Compound & Symmetry & Case & Functional & Remark & Surface energy [J/m²] \\
\hline
(105) ThOs2Ge2 surface & I4/mmm, no. 139 & - & PBEsol & - & 1.6 \\
(11-1) Ag3InI6 surface & C2, no. 5 & - & r2SCAN+rVV10 & - & 0.2 \\
(100) Cu2CdSnSe2S2 surface & C2, no. 5 & - & r2SCAN & - & 0.3 \\
(102) MgHgS2 surface & I-42d, no. 122 & - & r2SCAN+rVV10 & - & 0.6 \\
(110) V20FeSi4C7 surface & Cmm2, no. 35 & - & r2SCAN & - & 2.7 \\
(11-24) YZnAl surface & P6_3/mmc, no. 194 & - & r2SCAN & - & 1.3 \\
(331) Heusler DyPd2Sn surface & - & - & r2SCAN & - & 1.2 \\
RbK3Li12Si4O16 & I4/m & (130) surface & r2SCAN & - & 0.8 \\
(103) Ir3Si surface & I4/mcm, no. 140 & - & r2SCAN & - & 2.8 \\
(111) Heusler Ni2NbGa surface & Fm-3m, no. 225 & non-spin-polarized & r2SCAN & - & 2.0 \\
(001) Ag2MgSnS4 surface & I-42m, no. 121 & - & r2SCAN & may be polar & 1.1 \\
(111) BaPdGe3 surface & I4mm, no. 107 & - & r2SCAN & - & 0.8 \\
(001) LiNi4Al3 surface & P4/mmm, no. 123 & non-spin-polarized & r2SCAN & - & 1.2 \\
AgMg2GaS4 & Pmn21 & (110) surface & r2SCAN & - & 0.5 \\
(110) ZnAl2GeN4 surface & Pmn2_1, no. 31 & - & r2SCAN & - & 2.0 \\
(210) orthorhombic dicalcium germanide surface & - & - & r2SCAN+rVV10 & - & 0.9 \\